Computed values

compound  space group  system  functional  relative spectral weight of the magnetic ions at the poorer edge of that gap [%]
Ba2NiRhO6  Fm-3m  double counting: following, kelvin: 600  PBEsol+DMFT at 600 K  20